Q: What does r²SCAN give for FeCo4Ni4 (space group I4/mmm, No. 139)?
A: The energy of formation is 0.0 eV per atom.

Q: What does r²SCAN give for FePt2 (space group I41/amd, No. 141)?
A: The energy of formation is -0.3 eV per atom.

Task: estimate the r²SCAN result for CaLaNi2 (space group Amm2, No. 38).
Answer: energy of formation -0.2 eV per atom

In experiments on GaP (F-43m), the formation enthalpy is -24 kcal/mol (298 K).
Q: What does r²SCAN give for 2H-GaP?
A: The energy of formation is -0.5 eV per atom.